[r²SCAN] La6MoO12 (No. 148), (21-31) surface: ionization potential (IP) = 5.46 eV
[r2SCAN+rVV10] Mg2CdSe3 (No. 9), (010) surface: ionization potential (IP) = 6.45 eV
[r²SCAN] Lu2TiO5 (No. 63), (110) surface: ionization potential (IP) = 5.80 eV
[r²SCAN] AgBiS (No. 62), (101) surface: ionization potential (IP) = 4.01 eV
[r2SCAN+rVV10] MgSb2O6 (P42/mnm), (110) surface: ionization potential (IP) = 7.69 eV
[r²SCAN] Ba4CaCuSi8B4O28 (No. 42), (100) surface: ionization potential (IP) = 6.64 eV
[r2SCAN+rVV10] ordered Mg0.25Cd0.5Zn0.25S (No. 121), (102) surface: ionization potential (IP) = 6.43 eV
[r²SCAN] BaZn2O3 (Immm), (011) surface: ionization potential (IP) = 3.28 eV
[r²SCAN] Sr24Hf5SiO36 (No. 147), (11-20) surface: ionization potential (IP) = 3.76 eV
[r2SCAN+rVV10] AgCd2GaSe4 (I-42m), (102) surface: ionization potential (IP) = 5.79 eV
[r²SCAN] K6CdTe4 (No. 186), (10-10) surface: ionization potential (IP) = 3.32 eV
[r²SCAN] ZrTiO4 (P2/c), (010) surface: ionization potential (IP) = 8.28 eV
[r²SCAN] Rb4OI2 (I4/mmm), (001) surface: ionization potential (IP) = 2.79 eV
[r²SCAN] rock salt NiO, (100) surface: ionization potential (IP) = 4.78 eV [measured: NiO (Fm-3m): ionisation energy 5.4 eV]
[r²SCAN] CuMgInTe3 (No. 122), (110) surface: ionization potential (IP) = 5.11 eV
[r²SCAN] PbGe(BO3)2 (No. 148), (0001) surface: ionization potential (IP) = 5.45 eV